At the PBEsol on rescaled r2SCAN geometries level, a self-supporting film (orientation (0001), thickness 0.71 nm) of tungsten carbide (P-6m2, no. 187) (5 atomic layers, W-terminated on both sides, ordered H adlayer of 6.8 atoms/nm² on the top surface) (remark: not checked against measurements) shows an E$_{ads}$ per H atom (vs. ½ H$_{2}$, negative = exothermic, ZPE excluded) of -0.92 eV.
At the r2SCAN on rescaled PBEsol geometries level, a self-supporting film (orientation (0001), thickness 0.79 nm) of cobalt (P6$_{3}$/mmc, no. 194) (thickness: 4 atomic layers, adsorbate: H (ordered, top side only), coverage: 9.6 atoms/nm²) (remark: not checked against measurements) shows an E$_{ads}$ per H atom (vs. ½ H$_{2}$, negative = exothermic, ZPE excluded) of -0.51 eV.